* wurtzite GaN with In on 33.3% of the cation sites, (0001) film at +2% biaxial strain, one quasi-random Ga32In16N48 cell: DFT-LDA (remark: not checked against measurements) static permittivity perpendicular to c (at fixed strain) 11.72, static permittivity along c (at fixed strain) 12.60
* ZnGaInO4 (P2/m), F_i-H_i complex, Ga and Zn ordered in rows, charge 0, atom: O with 1 H at 0.97 Å, 2 Ga at 1.84 to 2.06 Å and 1 F at 2.24 Å, 1.0 Å from the defect: r2SCAN meta-GGA Bader charge of O (ground state) -1.29 e, change in the Bader charge of O (from the perfect crystal) 0.01 e
* clean Ru(0001) surface, reaction Ru(dmpd)2 → C14H21Ru* + H* (by C-H scission; Ru(dmpd)2 = bis(2,4-dimethylpentadienyl)ruthenium) at a full inhibitor layer of acetylacetone (enol) (bound by Hacac → C5H7O2* + ½ H2; 2.5 per nm²), at a gas pressure of 10 Pa, in a 1.57 nm² simulation cell: transition-state theory on optB88-vdW//r2SCAN+rVV10 (remark: not checked against measurements; an unconfirmed saddle; assumes that the H is carried off; the inhibitors move aside, over an unknown barrier; with estimated vibrations) log10 of the net rate per site in s⁻¹, ignoring competing reactions (150 °C) -2.6, log10 of the net rate per site in s⁻¹, ignoring competing reactions (250 °C) -2.6, log10 of the net rate per site in s⁻¹, ignoring competing reactions (350 °C) -2.6
* gas-phase dissociative ionization e⁻ + AlHMe2 → AlHMe + CH3⁺ + 2 e⁻: PBE0-D3(BJ)//ωB97X-D3(BJ) (remark: not checked against measurements) thermochemical threshold energy at 0 K 13.37 eV
* gas-phase dissociation Hf(NH2)2(NMe2)⁻ → Hf(NH2)2 + NMe2⁻: ωB97M-V//ωB97X-D3(BJ) (remark: not checked against measurements; the spin-orbit correction may lower a closed shell slightly too much) dissociation energy at 0 K 3.44 eV
* near-interfacial V_O in an amorphous ZrO2/Al2O3 bilayer, both layers amorphous, d = 1.1 Å from interface 2 into a-Al2O3, first shell 2 Al / 1 Zr: r2SCAN meta-GGA (remark: one site in one model; shallow levels aren't counted; a lower structure may be missing) stable charge with the Fermi level at the VBM of amorphous ZrO2 2 e, stable charge with the Fermi level at the CBM of amorphous ZrO2 0.00 e
* one Al atom on free-standing pristine monolayer 1T-PtSe2, where it lands: r2SCAN+rVV10 (remark: the spin state depends on the k-mesh) Hirshfeld moment of Al 0.04 μB, net spin moment 1 μB
* fcc-Rh(111)/bcc-W(110) (7 ML)/fcc-Rh(111) junction, layers named in order from the bottom, domain matching 6:5:6 in surface cells, strain within 2.6%, close-packed rows offset in azimuth by 19° then 19° relative to the preceding layer, one lead twinned relative to the other: r2SCAN meta-GGA (remark: an idealized interface) net Bader charge per area of the lower Rh -4.4 e/nm², net Bader charge per area of the W 8.7 e/nm², net Bader charge per area of the upper Rh -4.4 e/nm²
* hydrogen-terminated (100) surface of Si0.5Ge0.5 (2×1 reconstruction, one H per dimer atom), reaction Si-H* + GaMe3 → Si-GaMe2* + CH4 (ligand exchange on a hydrogen-ended surface), 1.22 nm² surface cell: transition-state theory on ωB97M-V//r2SCAN+rVV10 with a CCSD(T) cluster correction (remark: not checked against measurements; one random arrangement of the alloy) log10 of the rate constant of crossing the barrier in s⁻¹ (from the adsorbed state, 300 °C) 0.7, log10 of the rate constant of crossing the barrier in s⁻¹ (from the adsorbed state, 400 °C) 2.4
* gas-phase dissociation Si(SiMe3)F3 → Si(SiMe3)F2 + F: B2GP-PLYP-D3(BJ)//ωB97X-D3(BJ) (remark: not checked against measurements) bond dissociation energy at 0 K 6.79 eV
* SnS-type SnSe monolayer, at +2% strain along the armchair axis with the other axis held, uniform polarization reversal at fixed lattice, at the transition state: r2SCAN+rVV10 (remark: not checked against measurements) shortest Sn-Se distance (Sn with 5 neighbors) 2.67 Å, longest Sn-Se distance (Sn with 5 neighbors) 3.36 Å
* t-phase ZrO2 (P42/nmc) with 6.25% Mg (cation-site basis) and 3.12% compensating O vacancies (O-site basis), epitaxially strained to the (111) plane of the polar phase at -2% biaxial strain, in its own lowest-energy orientation, single Zr30Mg2O62 SQS: r2SCAN meta-GGA (remark: the same calculation in r2SCAN+rVV10 missed its lab check) mean static permittivity (at fixed strain) 38.6, static permittivity normal to the film (at fixed strain, with its fourfold axis at about 55° to the film's normal) 42.3, lowest principal static permittivity (at fixed strain) 20.2, middle principal static permittivity (at fixed strain) 42.7, highest principal static permittivity (at fixed strain) 52.7
* beta-Ga2O3, migration of the N_O–V_O pair, path: the lowest for long-range travel along one line, charge +1: r2SCAN meta-GGA (remark: a rival form or path lies close; not checked against measurements) migration barrier at a hydrostatic volume change of -1.5% 2.341 eV, migration barrier at a hydrostatic volume change of +1.5% 2.345 eV, migration barrier at -2% biaxial strain in the (001) plane 2.299 eV, migration barrier at +2% biaxial strain in the (001) plane 2.355 eV, migration barrier at -1% strain under uniaxial stress along [100] 2.396 eV, migration barrier at +1% strain under uniaxial stress along [100] 2.301 eV
* the gas-phase reaction Ru(C6H6)(chd) + Si(O)(OSiH3)3 → Ru(cyclo[CH2CHCHCHCHCH])(C6H6) + Si(OH)(OSiH3)3, second reactant: a molecular model of a non-bridging oxygen, which is an Si-O radical; surface modeled: silica; chd: 1,3-cyclohexadiene: PW6B95-D3(BJ)//ωB97X-D3(BJ) (remark: not checked against measurements) reaction enthalpy at 298 K -153.7 kJ/mol
* clean silicon (001) 2×1 surface with one phosphorus atom in the nearest like top-layer site not bonded to the site, reaction GeH4(g) → GeH3* + H* (dissociative adsorption) at the two atoms of one dimer (bare Si and bare Si), 2.36 nm² surface cell: transition-state theory on HSE06-D3(BJ)//r2SCAN+rVV10 (remark: r2SCAN+rVV10 missed its lab check on barriers) log10 of the rate of crossing the barrier in s⁻¹ (from the gas at 1 Torr, per free site, 400 °C) 3.7, log10 of the rate of crossing the barrier in s⁻¹ (from the gas at 1 Torr, per free site, 600 °C) 3.6, log10 of the rate of crossing the barrier in s⁻¹ (from the gas at 1 Torr, per free site, 800 °C) 3.5, log10 of the rate of crossing the barrier in s⁻¹ (from the gas at 1 Torr, per free site, 1000 °C) 3.5, log10 of the rate constant of crossing the barrier in s⁻¹ (from the adsorbed state, 400 °C) 10.0, log10 of the rate constant of crossing the barrier in s⁻¹ (from the adsorbed state, 600 °C) 10.5
* amorphous gallium zinc oxide with an atomic Ga:Zn ratio of 1:1, Ga atom (bonded to 4 O; 2.24 Å from the defect) at interstitial H (charge -1; as H on metal; nearest metals Zn at 1.6 Å, Ga at 2.2 Å, Ga at 2.4 Å, Ga at 2.9 Å and Ga at 3.0 Å): r2SCAN meta-GGA (remark: not checked against measurements; a learned potential made the glass; usually not the lowest form at this charge; without the cell's charged background, about 0.2 eV higher per unit of positive charge; with the core hole its sign may differ) initial-state Ga 1s binding-energy shift (relative to its element's mean in the defect-free film) 0.03 eV, initial-state Ga 1s binding-energy shift (relative to the same atom without the defect) -0.04 eV
* bare monoclinic HfO2(-111) substrate, ordered monolayer of the phosphonic acid C2H7O3P (R-PO(OH)2 → RPO3H* + H*, R = ethyl, H* on a surface anion): optB88-vdW on rev-vdW-DF2 geometries (remark: this kind of calculation missed its lab check; at one density or more, a proton has passed between the heads, so the equation gives their average form; at one density or more, protons moved, so the layer isn't quite the equation's product) packing density with the lowest energy per molecule (out of 2.29 and 4.58) 2.29 molecules/nm²
* gaseous SiF3(Me-amd), name: (N,N'-dimethylacetamidinato)trifluorosilane: ωB97M-V//ωB97X-D3(BJ) (remark: not checked against measurements; the ion is at best metastable; a dipole-bound anion wouldn't show in this basis) adiabatic electron affinity -0.08 eV
* gaseous AsFBr2, name: dibromofluoroarsine: CCSD(T)//ωB97X-D3(BJ) vertical ionization energy 10.53 eV
* η2-AlCu: RPBE//rev-vdW-DF2 energy of formation -0.2 eV per atom [measured: formation enthalpy -9.8 kcal/mol (298 K)]
* H3PO4-assisted hydrolysis of the B-O bond in BF2-OSi(OH)3 (a borosilicate glass cluster model) in aqueous solution, associative attack at 1 molar etchant, with 3 more water molecules included explicitly: ωB97M-V/C-PCM//B3LYP-D4 (remark: this method missed its lab check; no saddle was found, so a constrained structure stands in for it; in ωB97M-V/SMD it lies below a neighboring minimum, so is no barrier from that side) Gibbs energy of the first transition state relative to the separated reactants (B-O forms, 25 °C) 9.8 kJ/mol
* a-InGaZnO (In:Ga:Zn = 4:2:3), 16 Ga atoms, quenched sample no. 4, free of defects: LAK on r2SCAN geometries (remark: such values missed their lab check; a learned potential made the glass) mean size of the quadrupole coupling C_Q of ⁷¹Ga (over all) 17.7 MHz, mean size of the quadrupole coupling C_Q of ⁷¹Ga (over the 11 bonded to 4 O) 19.9 MHz, mean size of the quadrupole coupling C_Q of ⁷¹Ga (over the 5 bonded to 5 O) 12.6 MHz
* bare InP(110), Hf atom (in Cl3Hf; bonded to 3 Cl, and to P of the surface) of the adsorbed product of the step HfCl4 → HfCl3* + Cl*, coverage 0.68 per nm²: r2SCAN+rVV10 (remark: the product may have lower forms) shortest bond length Hf-Cl 2.28 Å, longest bond length Hf-Cl 2.34 Å, bond length Hf-P (to the surface) 2.48 Å, height above the adsorbate-free surface's top heavy atom 1.7 Å
* GaN, Mn_Ga center, overall spin moment 2 μB when the defect charge is +2, 3 μB when it is +1: r2SCAN meta-GGA (remark: from an extrapolated curve; such barriers missed their lab check, and real ones can be far lower) classical capture barrier from the configuration-coordinate curves (electron capture at charge +2) 0.68 eV